DFT results

wurtzite ZnO (space group P6_3mc, no. 186), pair made of Ag incorporated on the Zn sublattice and Ga incorporated on the Zn sublattice, charge 0, atom: Ag with 4 O at 2.24 to 2.37 Å, part of the defect; HSE06 ΔSCF on r2SCAN geometries (remark: such values missed their lab check, which had only other elements); Ag 3d core-level binding energy shift relative to substitutional Ag on the Zn site in charge state -1: 0.51 eV
zinc-blende CdTe (space group F-43m), Ag on Cd's site next to interstitial H, charge 0, atom: Ag with 1 H at 2.06 Å and 3 Te at 2.72 Å, part of the defect; HSE06 ΔSCF on r2SCAN geometries (remark: such values missed their lab check, which had only other elements); Ag 3d core-level binding energy shift relative to substitutional Ag on the Cd site in charge state -1: 0.79 eV